{"formula": "amorphous InGaZnO₄ quenched at 270 K/ps", "case": "O atom (neighbours Ga at 1.80 Å (which has 4 O), Zn at 2.00 Å (5 O), In at 2.11 Å (6 O)), defect-free, quenched sample 7, 1 eV broadening, energy scale calibrated to ZnO's measured peak", "xc": "LAK with a full core hole on r2SCAN geometries", "remark": "such values missed their lab check; a learned potential made the glass", "E_onset (O K-edge, σ = 0.25 Mb) [eV]": 531.80, "O K-edge XAS centroid (528–548 eV) [eV]": 538.37, "O K-edge NEXAFS peak position (1st of 3) [eV]": 534.2, "O K-edge absorption peak energy (2nd of 3 peaks) [eV]": 538.5, "O K-edge photoabsorption peak location (no. 3 of 3) [eV]": 541.3}